crystal  symmetry  case  theory  remark  result  expt.
SrPtCl6  R-3m  -  HSE06+D3  doubtful: it relaxed to a cell whose proportions differ from the given one's by over 8%  electron band mass 0.43 m₀  -
MnFe2Ni  P4/mmm  -1.6% biaxial strain in the (001) plane  OFR2  doubtful  magnetic moment 0.70 Bohr magnetons per atom  -
WRh  Amm2  -  r²SCAN  -  atomic volume 14.9 Å³ per atom  -
rock-salt TlCl  Fm-3m  -  GAM  without LO-TO splitting  highest Γ-point phonon frequency 64 1/cm  TlCl (Pm-3m): zone-centre TO phonon 63 cm⁻¹ (infrared reflectivity oscillator fit)
ZrV5  Cmmm  -  r²SCAN  without LO-TO splitting  highest Γ-point phonon frequency 266 1/cm  -
Ti4WC2N3  R3m  -  PET-OMat-S (machine-learned potential)  -  atomic volume 10.0 Å³ per atom  -
NbCu7  Fm-3m  +1.6% (001) biaxial strain, out-of-plane dimension fixed  GGA-PBEsol  -  average nearest-neighbor distance 2.620 Å; d_min(Cu–first shell) 2.620 Å; longest Cu bond length in the first coordination shell 2.641 Å  -
ordered ZnS0.5Se0.5  Cm  -  AM05  -  computed VBM–CBM gap 1.41 eV  -
NiCo2TiO6  R3  -  HSE  doubtful  electron band mass 1.73 m₀  -
HfTaSnS6  Cm  keeping the HfVSnS6 lattice  HSE06+D3(BJ)  -  computed VBM–CBM gap 0.00 eV  -
VSn2  P6222  -  r²SCAN  -  ΔEf 0.16 eV/atom  -
Y3AsOS2  C2/m  keeping the La3AsOS2 lattice  r²SCAN  -  average nearest-neighbor distance 2.597 Å; average Y-site bond length (first coordination sphere) 2.818 Å  -
TaNbB4  Immm  -  GGA-PBEsol  -  average DOS within approximately ±0.4 eV of the Fermi level 0.310 states/eV per atom; total-energy difference E − E(ordered P6/mmm) -1.063 meV per atom  -
HfFe5  F-43m  (001) plane strained biaxially by -2%  LDA+SOC  -  magnetic moment 1.49 Bohr magnetons per atom  -
ordered W0.5Mo0.5Se0.75Te1.25  P3m1  (0001) plane strained biaxially by -4.5%  r²SCAN+rVV10  -  ε⊥ (normal to the (0001) plane) 2.314 %  -
Pd2As  Cmc21  (001) plane strained biaxially by -1.2%  r²SCAN+rVV10  -  computed VBM–CBM gap 0.00 eV  unstrained Pd2As (phase not stated): band gap 0 eV (a metal, no gap)